Compound  System  Functional  Remark  Lattice constant a [Å]  Lattice constant c [Å]
(Ga, La) co-doped layered hexagonal AlN with 8.33% Ga and 8.33% La on the cation sites, layers held flat  cell and ions relaxed to zero stress, single Al40Ga4La4N48 SQS cell  r2SCAN+rVV10  not checked against measurements  3.370  4.362